Computed values

compound & symmetry & case & method & remark & result \\
\hline
orthorhombic palladium monosilicide & - & Mg substituting for Pd, 1 of 16 replaced & PBEsol & - & electronic DOS in a window of about ±0.4 eV centered on the Fermi energy 0.299 states/eV per atom \\
AlB2-type manganese diboride & P6/mmm & Al substituting for Mn, 1 of 8 replaced & HSE06 & not the ground state & electronic DOS in a window of about ±0.4 eV centered on the Fermi energy 0.227 states/eV per atom; spin polarisation in the vicinity of the Fermi level 8.35 %; total spin moment ms of the cell 27.73 μ_B; maximum spin magnetic moment on a single atom 3.999 μ_B \\
TiPtGe2 & Pmc2_1 & - & PBEsol & - & electronic DOS in a window of about ±0.2 eV centered on the Fermi energy 0.573 states/eV per atom \\
Pd8GaTe2 & P-1 & In substituting for Pd (next to 8 Pd and 3 Te), 1 in 24 & PET-OMat-S (machine-learned potential) & - & substitution energy -0.03 eV \\